Computed values

Calculations on Si15C16P (space group I-43m, no. 217) with r²SCAN yield a width of the clear window above the lowest plasmon of 1.80 eV, a width of the hyperbolic range of photon energy of 0.00 eV, a chroma C* of 5, a lightness L* of 46, a redness a* of -3 and a yellowness b* of -5.
Calculations on CaTi3N4 (space group R-3m) with r²SCAN yield a width of the clear window above the lowest plasmon of 0.00 eV, a width of the hyperbolic range of photon energy of 0.14 eV, a chroma C* of 13, a lightness L* of 47, a redness a* of 6 and a yellowness b* of -12.
Calculations on Rb10Ag3O4 (space group R-3m, no. 166) with r2SCAN+rVV10 yield a width of the clear window above the lowest plasmon of 0.62 eV, a width of the hyperbolic range of photon energy of 0.39 eV, a chroma C* of 39, a lightness L* of 37, a redness a* of 39 and a yellowness b* of 3.
With r²SCAN, we obtain for Rb3AgAu3 (space group Imm2, no. 44) a width of the clear window above the lowest plasmon of 0.00 eV, a width of the hyperbolic range of photon energy of 0.28 eV, a chroma C* of 7, a lightness L* of 64, a redness a* of 3 and a yellowness b* of -6.
Calculations on NaLiY3Te2Se3 (space group R3m, no. 160) with r2SCAN+rVV10 yield a width of the clear window above the lowest plasmon of 0.01 eV, a width of the hyperbolic range of photon energy of 0.62 eV, a chroma C* of 23, a lightness L* of 51, a redness a* of 23 and a yellowness b* of -4.
With r²SCAN, we obtain for LaTa2O6 (space group Pnma, no. 62) a width of the clear window above the lowest plasmon of 0.54 eV, a width of the hyperbolic range of photon energy of 0.08 eV, a chroma C* of 12, a lightness L* of 29, a redness a* of 1 and a yellowness b* of -12.
Calculations on Mg14Ti7O12N9 (space group P3m1, no. 156) with r²SCAN yield a width of the clear window above the lowest plasmon of 0.50 eV, a width of the hyperbolic range of photon energy of 0.22 eV, a chroma C* of 17, a lightness L* of 33, a redness a* of 2 and a yellowness b* of -17.
Calculations on Li4Au2InSn (space group P-4m2, no. 115) with r²SCAN yield a width of the clear window above the lowest plasmon of 0.00 eV, a width of the hyperbolic range of photon energy of 0.00 eV, a chroma C* of 61, a lightness L* of 90, a redness a* of -10 and a yellowness b* of 60.